First-principles data

We ran RPBE on rescaled rev-vdW-DF2 geometries on Cu in place of one Si atom in the top plane of the Si-terminated tetragonal WSi2(112) surface (remark: the same calculation in rev-vdW-DF2 missed its lab check on pure metals) and found that its substitution energy E_sub (Cu on the Si site, elemental solid reference states) is 0.44 eV and its segregation energy ΔE_seg referenced to a like site 4.4 Å beneath the surface (negative values favour this site) is -1.11 eV. When the Si_Ru defect 4.2 Å below the Ru(0001) surface is calculated with RPBE on rescaled rev-vdW-DF2 geometries (remark: the same calculation in rev-vdW-DF2 missed its lab check on pure metals), the substitution energy E_sub (Si on the Ru site, elemental solid reference states) is -0.34 eV. We ran BEEF-vdW on rescaled rev-vdW-DF2 geometries on the Si-terminated NbSi2(10-12) slab with Br substituted at one Si site 0.4 Å below the surface (Br relaxes off the site) (remark: the same calculation in rev-vdW-DF2 missed its lab check on pure metals) and found that its Br-for-Si substitutional energy with μ(Br) = E(HBr, gas) − ½E(H2, gas) and μ(Si) = E(solid Si) per atom is -1.13 eV and its segregation energy ΔE_seg referenced to a like site 4.1 Å beneath the surface (negative values favour this site) is -4.31 eV. We ran rev-vdW-DF2 on Si-terminated MnP-type RhSi(011) with N substituted for one Rh atom 0.8 Å below the surface (axes b < a < c, N relaxes off the site) (remark: this method missed its lab check on pure metals) and found that its substitutional incorporation energy (N source: gaseous NH3 minus 3/2 H2, Rh sink: crystalline Rh) is 2.97 eV and its segregation energy ΔE_seg referenced to a like site 3.3 Å beneath the surface (negative values favour this site) is -0.21 eV. We ran RPBE on rescaled rev-vdW-DF2 geometries on a single N-for-Si substitution 5.0 Å under the mixed Ni–Si termination of NiSi(010) (axes b < a < c) (remark: the same calculation in rev-vdW-DF2 missed its lab check on pure metals) and found that its substitutional incorporation energy (N source: gaseous NH3 minus 3/2 H2, Si sink: crystalline Si) is 4.02 eV. When a single Ge-for-Co substitution 0.1 Å under the mixed Co–Si termination of CoSi(100) is calculated with BEEF-vdW on rescaled rev-vdW-DF2 geometries (remark: the same calculation in rev-vdW-DF2 missed its lab check on pure metals; the clean slab may be magnetic), the Ge_Co defect formation energy (μ_Ge from solid Ge, μ_Co from ferromagnetic bulk Co) is 0.42 eV. When Al in place of one Sc atom 4.9 Å below the Al/Sc-terminated Al3Sc(111) surface is calculated with r2SCAN+rVV10 on rescaled rev-vdW-DF2 geometries (remark: the same calculation in rev-vdW-DF2 missed its lab check on pure metals), the substitution energy E_sub (Al on the Sc site, elemental solid reference states) is 2.80 eV. We ran r2SCAN+rVV10 on rescaled rev-vdW-DF2 geometries on W in place of one Rh atom in the top plane of the Rh(110) surface (remark: the same calculation in rev-vdW-DF2 missed its lab check on pure metals) and found that its substitution energy E_sub (W on the Rh site, elemental solid reference states) is -0.42 eV and its segregation energy ΔE_seg referenced to a like site 5.2 Å beneath the surface (negative values favour this site) is 0.66 eV. We ran r2SCAN+rVV10 on rescaled rev-vdW-DF2 geometries on the As_Pt defect 4.6 Å below the Pt(111) surface (remark: the same calculation in rev-vdW-DF2 missed its lab check on pure metals) and found that its substitutional incorporation energy (As source: gaseous AsH3 minus 3/2 H2, Pt sink: crystalline Pt) is -0.63 eV. We ran RPBE on rescaled rev-vdW-DF2 geometries on the TaSi2(10-12) slab with one Ru atom substituted at the Ta site 3.3 Å below its Si-terminated surface (remark: the same calculation in rev-vdW-DF2 missed its lab check on pure metals) and found that its substitution energy E_sub (Ru on the Ta site, elemental solid reference states) is 0.37 eV and its segregation energy ΔE_seg referenced to a like site 4.2 Å beneath the surface (negative values favour this site) is -0.28 eV. We ran r2SCAN+rVV10 on rescaled rev-vdW-DF2 geometries on the IrSi(011) slab with one Ga atom substituted at the Ir site 0.8 Å below its Si-terminated surface (axes b < a < c, Ga relaxes off the site) (remark: the same calculation in rev-vdW-DF2 missed its lab check on pure metals) and found that its substitutional incorporation energy (Ga source: gaseous GaH3 minus 3/2 H2, Ir sink: crystalline Ir) is -0.89 eV. We ran r2SCAN+rVV10 on rescaled rev-vdW-DF2 geometries on the Al-terminated Al3Ta(110) slab with Br substituted at one Al site 1.1 Å below the surface (Br relaxes off the site) (remark: the same calculation in rev-vdW-DF2 missed its lab check on pure metals; metastable, as the impurity lies lower away from the site) and found that its Br-for-Al substitutional energy with μ(Br) = E(HBr, gas) − ½E(H2, gas) and μ(Al) = E(solid Al) per atom is 2.09 eV and its segregation energy ΔE_seg referenced to a like site 4.0 Å beneath the surface (negative values favour this site) is -2.24 eV. When C in place of one N atom in the top plane of the TiN(100) surface is calculated with rev-vdW-DF2 (remark: this method missed its lab check on pure metals; run without spin, though it may be magnetic), the substitution energy (C taken from gaseous CH4 minus 2 H2, N returned to gaseous NH3 minus 3/2 H2) is 2.11 eV and the segregation energy ΔE_seg referenced to a like site 4.3 Å beneath the surface (negative values favour this site) is 0.21 eV. When B in place of one Si atom 0.3 Å below the Si-terminated C49-TiSi2(021) surface (axes a < c < b, B relaxes off the site) is calculated with r2SCAN+rVV10 on rescaled rev-vdW-DF2 geometries (remark: the same calculation in rev-vdW-DF2 missed its lab check on pure metals; the real surface would probably be partly covered by its own adatoms), the substitutional incorporation energy (B source: gaseous BH3 minus 3/2 H2, Si sink: crystalline Si) is 0.21 eV and the segregation energy ΔE_seg referenced to a like site 5.1 Å beneath the surface (negative values favour this site) is -0.14 eV. When the Ag_Al defect 2.7 Å beneath the Al-terminated (110) surface of γ-TiAl (indices of the four-atom cell) is calculated with r2SCAN+rVV10 on rescaled rev-vdW-DF2 geometries (remark: the same calculation in rev-vdW-DF2 missed its lab check on pure metals; the slab may have a lower magnetic state), the substitution energy E_sub (Ag on the Al site, elemental solid reference states) is 1.00 eV and the segregation energy ΔE_seg referenced to a like site 5.5 Å beneath the surface (negative values favour this site) is -0.09 eV. We ran RPBE on rescaled rev-vdW-DF2 geometries on Hf substituting for one Pd atom in the first layer of the Pd(100) surface (remark: the same calculation in rev-vdW-DF2 missed its lab check on pure metals) and found that its substitution energy E_sub (Hf on the Pd site, elemental solid reference states) is -3.10 eV and its segregation energy ΔE_seg referenced to a like site 3.9 Å beneath the surface (negative values favour this site) is 0.92 eV.